KInW2O8 [P-3m1] | DFT-r2SCAN | In NQCC (absolute value) 48.1 MHz | maximum indium nuclear quadrupole resonance (NQR) frequency 8.02 MHz | V_zz(W) 3.48 ×10²¹ V/m² | EFG asymmetry parameter η at the W site 0.00
Pt5Cu2Ge [Pbam] | DFT-r2SCAN | Ge NQCC (absolute value) 32.4 MHz | maximum germanium nuclear quadrupole resonance (NQR) frequency 5.34 MHz
RbK2Tl3Br6 [C2/m] | r²SCAN+rVV10 | K NQCC (absolute value) 0.307 MHz | maximum potassium nuclear quadrupole resonance (NQR) frequency 0.157 MHz
Ta2NbTe6 [C2/m] | r²SCAN+rVV10 | Nb NQCC (absolute value) 46.7 MHz | maximum niobium nuclear quadrupole resonance (NQR) frequency 7.17 MHz
NiPdB [Fdd2] | DFT-r2SCAN | Pd NQCC (absolute value) 57.3 MHz | maximum palladium nuclear quadrupole resonance (NQR) frequency 16.0 MHz | V_zz(B) 0.21 ×10²¹ V/m² | EFG asymmetry parameter η at the B site 0.35 | B NQCC (absolute value) 0.203 MHz | maximum boron nuclear quadrupole resonance (NQR) frequency 0.104 MHz
orthorhombic LiVO(PO4) | r²SCAN+U | V NQCC (absolute value) 9.04 MHz | maximum vanadium nuclear quadrupole resonance (NQR) frequency 1.93 MHz | V_zz(P) 0.65 ×10²¹ V/m² | EFG asymmetry parameter η at the P site 0.27
CuClF10 [P21/c] | r²SCAN+rVV10 | Cl NQCC (absolute value) 2.36 MHz | maximum chlorine nuclear quadrupole resonance (NQR) frequency 1.20 MHz
C12H14N2OS [P-1] | r²SCAN+rVV10 | S NQCC (absolute value) 36.7 MHz | maximum sulfur nuclear quadrupole resonance (NQR) frequency 20.3 MHz
C7H2BrF4NO [P-1] | r²SCAN+rVV10 | N NQCC (absolute value) 5.42 MHz | maximum nitrogen nuclear quadrupole resonance (NQR) frequency 4.80 MHz | V_zz(Br) 85.4 ×10²¹ V/m² | EFG asymmetry parameter η at the Br site 0.15 | Br NQCC (absolute value) 637 MHz | maximum bromine nuclear quadrupole resonance (NQR) frequency 320 MHz
LaScAu2 [P4/mmm] | DFT-r2SCAN | Sc NQCC (absolute value) 10.6 MHz | maximum scandium nuclear quadrupole resonance (NQR) frequency 2.28 MHz
Ba2Mn2P2N [C2/m] | DFT-r2SCAN | Mn NQCC (absolute value) 44.8 MHz | maximum manganese nuclear quadrupole resonance (NQR) frequency 12.9 MHz | V_zz(P) -1.47 ×10²¹ V/m² | EFG asymmetry parameter η at the P site 0.17 | V_zz(N) -0.96 ×10²¹ V/m² | EFG asymmetry parameter η at the N site 0.45
SrMg2RhGa [P4/mmm] | DFT-r2SCAN | Ga NQCC (absolute value) 74.3 MHz | maximum gallium nuclear quadrupole resonance (NQR) frequency 37.2 MHz
Ba2Co(OH)6 [P21/c] | r²SCAN+U | Co NQCC (absolute value) 103 MHz | maximum cobalt nuclear quadrupole resonance (NQR) frequency 22.0 MHz
AcTeBr [Pnma] | r²SCAN+rVV10 | Br NQCC (absolute value) 59.4 MHz | maximum bromine nuclear quadrupole resonance (NQR) frequency 29.9 MHz
VMoB3 [Cmcm] | DFT-r2SCAN | Mo NQCC (absolute value) 2.59 MHz | maximum molybdenum nuclear quadrupole resonance (NQR) frequency 0.769 MHz
Ca2RuPdN [P4/mmm] | DFT-r2SCAN | Ru NQCC (absolute value) 211 MHz | maximum ruthenium nuclear quadrupole resonance (NQR) frequency 63.4 MHz | V_zz(N) -4.69 ×10²¹ V/m² | EFG asymmetry parameter η at the N site 0.00 | N NQCC (absolute value) 2.32 MHz | maximum nitrogen nuclear quadrupole resonance (NQR) frequency 1.74 MHz
C16H11OCl [P1] | r²SCAN+rVV10 | Cl NQCC (absolute value) 67.9 MHz | maximum chlorine nuclear quadrupole resonance (NQR) frequency 34.0 MHz
C14H8BrFe2NO6S2 [P-1] | r²SCAN+rVV10 | Br NQCC (absolute value) 549 MHz | maximum bromine nuclear quadrupole resonance (NQR) frequency 275 MHz
CsLiGa2I8 [R-3] | r²SCAN+rVV10 | Li NQCC (absolute value) 0.0064 MHz | maximum lithium nuclear quadrupole resonance (NQR) frequency 0.0032 MHz | V_zz(Ga) -0.67 ×10²¹ V/m² | EFG asymmetry parameter η at the Ga site 0.00 | Ga NQCC (absolute value) 2.76 MHz | maximum gallium nuclear quadrupole resonance (NQR) frequency 1.38 MHz
CuMnTe4 [P21/c] | r²SCAN+rVV10 | Mn NQCC (absolute value) 7.13 MHz | maximum manganese nuclear quadrupole resonance (NQR) frequency 1.91 MHz
Y8CuZn2 [C2/m] | DFT-r2SCAN | Zn NQCC (absolute value) 12.4 MHz | maximum zinc nuclear quadrupole resonance (NQR) frequency 3.55 MHz
MgNiSi [Pnma] | DFT-r2SCAN | Ni NQCC (absolute value) 11.4 MHz | maximum nickel nuclear quadrupole resonance (NQR) frequency 6.25 MHz | V_zz(Si) 2.75 ×10²¹ V/m² | EFG asymmetry parameter η at the Si site 0.20
KSnIO6 [P312] | DFT-r2SCAN | O NQCC (absolute value) 8.62 MHz | maximum oxygen nuclear quadrupole resonance (NQR) frequency 2.46 MHz
Nb2NiRh [P4/mmm] | DFT-r2SCAN | Ni NQCC (absolute value) 6.69 MHz | maximum nickel nuclear quadrupole resonance (NQR) frequency 3.35 MHz | V_zz(Rh) 0.43 ×10²¹ V/m² | EFG asymmetry parameter η at the Rh site 0.00
CaNbRh2 [P4/mmm] | DFT-r2SCAN | Nb NQCC (absolute value) 12.9 MHz | maximum niobium nuclear quadrupole resonance (NQR) frequency 2.15 MHz | V_zz(Rh) -6.03 ×10²¹ V/m² | EFG asymmetry parameter η at the Rh site 0.00
Li2MgPt2O6 [C2/m] | DFT-r2SCAN | Mg NQCC (absolute value) 8.38 MHz | maximum magnesium nuclear quadrupole resonance (NQR) frequency 2.34 MHz
TiGeSb [P4/nmm] | DFT-r2SCAN | Ge NQCC (absolute value) 63.4 MHz | maximum germanium nuclear quadrupole resonance (NQR) frequency 10.6 MHz | V_zz(Sb) 7.41 ×10²¹ V/m² | EFG asymmetry parameter η at the Sb site 0.00 | Sb NQCC (absolute value) 97.3 MHz | maximum antimony nuclear quadrupole resonance (NQR) frequency 29.2 MHz
HfMnIn5 [P4/mmm] | DFT-r2SCAN | Mn NQCC (absolute value) 7.48 MHz | maximum manganese nuclear quadrupole resonance (NQR) frequency 2.25 MHz
CsK2InBr6 [R3] | r²SCAN+rVV10 | In NQCC (absolute value) 7.52 MHz | maximum indium nuclear quadrupole resonance (NQR) frequency 1.25 MHz
CuMnAsS4 [Imma] | DFT-r2SCAN | Mn NQCC (absolute value) 3.06 MHz | maximum manganese nuclear quadrupole resonance (NQR) frequency 0.899 MHz | V_zz(As) 1.84 ×10²¹ V/m² | EFG asymmetry parameter η at the As site 0.29 | As NQCC (absolute value) 13.9 MHz | maximum arsenic nuclear quadrupole resonance (NQR) frequency 7.03 MHz
Zr3CoCu2 [Cmmm] | DFT-r2SCAN | Cu NQCC (absolute value) 0.807 MHz | maximum copper nuclear quadrupole resonance (NQR) frequency 0.429 MHz
LiTi3Nb(PO4)6 [R3] | DFT-r2SCAN | Nb NQCC (absolute value) 4.42 MHz | maximum niobium nuclear quadrupole resonance (NQR) frequency 0.737 MHz